According to r2SCAN+rVV10, C14H28Cu2O20 (P-1) has a computed band gap of 1.51 eV. At the r2SCAN level, Rb2Mg2TeO6 (C2/m) shows a computed band gap of 3.73 eV.